Simulation summary

crystal, space group, case, functional, energy at which optical absorption first reaches 10 per micrometre [eV], R at 589 nm [%], n at 589 nm, extinction coefficient k at 589 nm, n at 193 nm, extinction coefficient k at 193 nm
Ca2MnO3, Immm, -, r2SCAN, 4.498, 11.94, 2.056, 0.000, 2.247, 0.769
LiAlSe₂, #39, -, r2SCAN, 4.075, 16.43, 2.363, 0.001, 2.420, 1.788
KRbU₂O₆, #225, under uniaxial strain of +2% in the [111] direction, PBEsol, 3.093, 17.44, 2.434, 0.002, 1.802, 1.174
CsKTeF6, P312, +2.4% shear strain between [0001] and [11-20], PBEsol, 4.297, 5.592, 1.619, 0.000, 1.638, 0.001